Simulation summary

* CsHg4Bi3 (P4/mmm): PBE theoretical band gap 0.00 eV
* triclinic In3Hf4Ta3O20 (P-1): r2SCANh theoretical band gap 4.61 eV
* rhombohedral Rb3BiF6 (R3): r²SCAN theoretical band gap 5.35 eV
* tetragonal RbTiO2 (I-42d): r²SCAN theoretical band gap 0.00 eV
* cubic RaReO3 (Pm-3m): r²SCAN theoretical band gap 1.37 eV
* ilmenite NiTiO3: r2SCAN+U theoretical band gap 3.27 eV
* monoclinic RuSe2 (P21/m): r²SCAN theoretical band gap 0.57 eV [measured: RuSe2 (Pa-3): optical gap 1.0 eV (298 K)]
* orthorhombic Cs2LiI3 (Cmcm): HSE06 theoretical band gap 4.94 eV
* CuAu-type NiPt: PBE theoretical band gap 0.00 eV [measured: Pt0.5Ni0.5 (alloy, disordered fcc, Fm-3m): band gap 0 eV (a metal, no gap)]
* tetragonal K5HCl4 (I4/m): HSE06 theoretical band gap 5.22 eV
* monoclinic GaBS3 (Cc): HSE06 theoretical band gap 3.04 eV
* cubic BeSiF6 (Fm-3m), start: r²SCAN: GW (G₀W₀@r2SCAN) theoretical band gap 13.67 eV
* LiSc2NbO6 (R3): r2SCANh theoretical band gap 5.41 eV
* tetragonal LiMgFeF6 (P-421m): r2SCAN+U theoretical band gap 3.37 eV
* Mn(PF6)F (Imma): r2SCAN+U theoretical band gap 4.97 eV
* CuGa3P2Se2 (P-4m2): HSE06 theoretical band gap 1.57 eV
* CaIn2P2 (R-3m): HSE06 theoretical band gap 1.08 eV
* rhombohedral Pt2Te3 (R-3m): r2SCAN+D4 theoretical band gap 0.00 eV
* orthorhombic BaCo2OS2 (Pmmn): HSE06 theoretical band gap 3.12 eV
* AgPbF8 (P-1): HSE06 theoretical band gap 2.26 eV
* tetragonal ordered CsI0.75Cl0.25 (P4/mmm): HSE06 theoretical band gap 4.87 eV
* orthorhombic BeCr2S4 (Pnma): HSE06 theoretical band gap 1.52 eV
* NaCu2InI6 (Pm): HSE06 theoretical band gap 0.31 eV
* monoclinic Cs2CdGeI6 (Pm): r²SCAN theoretical band gap 0.76 eV